Calculated properties

1. Ca5Ag3 (I4/mcm): r2SCAN (remark: has imaginary modes; without LO-TO splitting) highest optical phonon frequency at Γ 188 cm⁻¹
2. tetragonal thallium indium diselenide (I4/mcm): r2SCAN+rVV10 (remark: without LO-TO splitting) highest optical phonon frequency at Γ 235 cm⁻¹
3. CaMn2P2 (I4/mmm): r2SCAN+U (remark: without LO-TO splitting) highest optical phonon frequency at Γ 304 cm⁻¹
4. GaNiBi2O6 (R3): r2SCAN+U (remark: without LO-TO splitting) highest optical phonon frequency at Γ 619 cm⁻¹